{"compound": "ZrNbNi6 intermetallic", "space_group": "P-6m2", "method": "r2SCAN", "mean ε2 over 800–2500 nm (interband only, no Drude term)": 31}